[scalar-relativistic LDA] an isolated pair of neutral C and Kr atoms, lowest electronic state found, relative to the separate atoms (remark: not checked against measurements): interatomic potential at 0.4 Å = 905.3 eV, interatomic potential at 0.45 Å = 654.5 eV, interatomic potential at 0.5 Å = 484.8 eV, interatomic potential at 0.6 Å = 284.8 eV, interatomic potential at 0.7 Å = 177.5 eV, interatomic potential at 0.8 Å = 111.7 eV
[DLPNO-CCSD(T)/CBS//B3LYP-D4 plus ωB97M-V/SMD solvation with no outer waters and a literature proton hydration energy] dissociation of [TeOF2(OH)3]⁻ into [TeO2F2(OH)2]²⁻ and H⁺ in water (remark: the same calculation in ωB97M-V/SMD missed its lab check; the method's mean absolute error on like measurements is 4.4 log units): acidity constant pK_a at 25 °C = 12.7
[RPBE//rev-vdW-DF2] reaction AlCpCl2* → AlCpCl* + Cl* on Al/Ir-terminated IrAl(110) (remark: the saddle has no imaginary mode on a rigid slab): activation energy from the adsorbed reactant = 0.43 eV, TS energy vs. gas-phase reactant = -0.89 eV
[optB88-vdW//r²SCAN+rVV10] TiN(100) (clean surface), reaction Ru(chd)(CO)3 → C9H7O3Ru* + H* (by C-H scission, on the surface's metal atoms; Ru(chd)(CO)3 = tricarbonyl(1,3-cyclohexadiene)ruthenium) at a full inhibitor layer of acetic acid (bound by AcOH → C2H3O2* + ½ H2; 5.6 per nm²), A = 1.78 nm² per cell (remark: not checked against measurements; from a constrained structure, not a true saddle; its electronic state is in doubt): activation energy from the adsorbed state = 3.98 eV
[PBEsol ΔSCF on r²SCAN+rVV10 geometries] amorphous HfO2 bearing 6.7 fluorine atoms per square nanometer, N atom (bonded to 2 H and C, and to Hf of the surface) of intact adsorbed aniline, areal coverage of 0.84 per square nanometer (remark: not checked against measurements; one small patch, and a learned potential made the glass; the surface is metastable, as it has a lower form): ΔBE(N 1s) vs. N bonded to 2 H and C in C6H5NH2(g) = 1.21 eV
[transition-state theory on optB88-vdW//r²SCAN+rVV10] Mo (110), bare, reaction [C4H7O]* + Hf(NMe2)4 → NMe2* + [C4H7O]Hf(NMe2)3* (Hf(NMe2)4 = tetrakis(dimethylamido)hafnium) at a full inhibitor layer of butanal (bound by butanal → C4H7O* + ½ H2; 5.9 per nm²), less one molecule per cell,, 1.54 nm² slab cell, gas phase at 10 Pa (remark: not checked against measurements; from a constrained structure, not a true saddle; the final products' energy is unknown; with estimated vibrations): lg(r_net / s⁻¹) per site, competing pathways excluded, T = 150 °C = -44.5, lg(r_net / s⁻¹) per site, competing pathways excluded, T = 250 °C = -37.2, lg(r_net / s⁻¹) per site, competing pathways excluded, T = 350 °C = -32.2
[PBEsol + Boltzmann transport with a constant mean free path] CaNi2Si (P6_3/mmc), crystal structure from r2SCAN (remark: not checked against measurements): orbital MR (B ⊥ I, Bλ = 100 T nm, three-axis average) = 2.2 %, orbital MR (B ⊥ I, Bλ = 1000 T nm, three-axis average) = 28 %, longitudinal orbital MR (three-axis average, field × mean free path = 100 T nm) = 1.4 %, longitudinal orbital MR (three-axis average, field × mean free path = 1000 T nm) = 13 %
[r2SCAN] In-Ga-Zn oxide (amorphous, 1:3:2 metal atomic ratio), O atom (bonded to 1 In and 2 Ga; 3.94 Å from the defect) at interstitial H (charge -1; as a hydroxyl; nearest metals Ga at 2.4 Å, Ga at 2.4 Å, In at 2.6 Å, In at 2.6 Å and Ga at 3.0 Å) (remark: such values missed their lab check; a learned potential made the glass; it may ionize in a larger cell; metals trap two of the electrons, and in HSE06 such forms are almost never as stable as charge +1): ¹⁷O QCC (C_Q) = 5.82 MHz, quadrupolar asymmetry parameter ηQ = 0.53